DFT results

Within G0W0 from r2SCAN, NiMgO₂ (P4/mmm) (start: r²SCAN) is found to have a fundamental gap from single-shot GW on top of r²SCAN of 4.10 eV, a smallest direct QP gap between same-spin bands from single-shot GW on r2SCAN of 4.14 eV, an energy separation between spin-up and spin-down conduction band edges from one-shot GW on r2SCAN of 0.00 eV and an exchange splitting of the valence band maximum from G₀W₀ on top of r²SCAN of 0.00 eV.